Computed values

revPBE0 predicts that Na2La4Ta2S11O [P1] (at 6 GPa) has a calculated band gap of 2.79 eV.
PBEsol+D3(BJ) gives SrCaZnN2 [I4mm, no. 107] a calculated band gap of 0.80 eV.